## YSc4Ag5 [P4/mmm]
r2SCAN results
ΔEf: -0.27 eV atom⁻¹

## C3 Na4 Np1 O11 [Cc]
r2SCAN+U results
magnetic moment on the neptunium atom: 0.86 μB

## Au2 Cu9 Zn1 [P4/mmm]
r2SCAN results
ΔEf: -0.05 eV atom⁻¹

## CaPd4As3 [P4/mmm]
r2SCAN results
remark: metallic, and in good metals electrons carry most of the heat
B/G: 3.80
longitudinal wave velocity: 4.38 km/s
transverse sound velocity: 1.93 km/s
average elastic wave velocity vm: 2.18 km/s
Debye temperature θD: 247 K
lower limit of lattice thermal conductivity: 0.66 W/(m K)